At the DFT (PBEsol) level, a neutral molybdenum antisite on the tin site (Mo(Sn)) (3-fold site) in monoclinic MoSn3S4Te4 (space group Cm, No. 8) (vs. pure elements, 24 atoms/cell) shows a formation enthalpy of -0.5 eV.
At the hybrid DFT (HSE06) level, a neutral aluminum antisite on the antimony site (Al(Sb)) in trigonal Ga2Al2P3Sb (space group P3m1, No. 156) (vs. pure elements, 32 atoms/cell) (remark: doubtful: it includes the strain energy of another functional's geometry) shows a formation enthalpy of 1.3 eV.
According to r2SCAN+D3(BJ), trigonal RbPtO6I (space group P312, No. 149) has a ΔE_f of -0.8 eV atom⁻¹.
According to vdW-DF, a neutral iron antisite on the strontium site (Fe(Sr)) in monoclinic LiSr2Fe2N3 (space group C2/c, No. 15) (32 atoms/cell) has a density of states within about 0.4 eV of the Fermi energy of 0.326 states/eV per atom, a spin polarization near E_F of -10.62 %, a total spin magnetic moment of the cell of 2.392 μB and a maximum site-projected spin moment of 2.361 μB.
At the r2SCAN+D3(BJ)-ATM level, a sheet of W2Se3Te (space group P2/m) (1 layer) (remark: doubtful) shows an IP of 5.4 eV.
At the DFT (PBEsol) level, orthorhombic IrNi5(010) surface (space group Amm2, No. 38) (thickness t = 7.6 Å) shows a calculated VBM–CBM gap of 0.0 eV.
At the GW (G0W0@r2SCAN) level, selenium on the sulfur site (Se(S)) (site 2 of 3) in monoclinic As2S5 (space group C2/c, No. 15) (10% Se doping) shows a calculated largest gap near E_F of 2.261 eV and a calculated gap between the highest occupied and lowest unoccupied levels of 2.261 eV. In experiments on undoped As2S5 (amorphous), the optical gap is 2.2 eV (optical absorption edge).
At the PBEsol+DMFT level, tetragonal FeZn(110) surface (space group P4/mmm, No. 123) (thickness t = 7.1 Å) shows a largest screened d-shell local moment in the paramagnetic phase of 2.297 μB and a largest equal-time local magnetic moment of any d shell of 2.535 μB.
According to optB88-vdW, potassium on the barium site (K(Ba)) (7-fold site) in triclinic Ba3Zn3Ga (space group P-1, No. 2) (on 1 of 12 sublattice sites) has a density of states within about 0.4 eV of the Fermi energy of 0.807 states/eV per atom.
At the CAM-B3LYP level, orthorhombic CdHg3S4 (space group Amm2, No. 38) shows a calculated VBM–CBM gap of 3.4 eV.
At the DFT (PBEsol) level, tetragonal Ir3Co4(101) surface (space group I4/mmm, No. 139) (thickness t = 7.9 Å) shows a net magnetization of 1.0 Bohr magnetons per atom.
According to DFT (r2SCAN), Cd2Mg3ZnS6 (space group Pm) has a calculated VBM–CBM gap of 2.6 eV.